DFT results

Within r2SCAN+D4, AlInO2 (space group I4mm) is found to have a static relative permittivity of 9.2.